Calculated properties

According to RPBE//rev-vdW-DF2, N2H4 adsorbed on Ru(0001) precovered with 1.3 cod per nm² (1.59 nm² cell, cod: 1,5-cyclooctadiene) (remark: the same calculation in rev-vdW-DF2 missed its lab check on clean surfaces) has an adsorption energy (negative values indicate binding) of -0.40 eV.